DFT results

Task: estimate the r²SCAN+rVV10 + SOC result for isolated lithium adatom on an unsupported 2H-MoTe2 monolayer (remark: such values missed their lab check).
Answer: (+/0) level relative to the valence band maximum 0.72 eV, (+/0) level's depth below the conduction band minimum 0.31 eV, (+1/0) charge transition level relative to the vacuum level -4.22 eV, (0/-) level relative to the valence band maximum 1.39 eV, (0/-) level's depth below the conduction band minimum -0.36 eV and (0/-1) charge transition level relative to the vacuum level -3.55 eV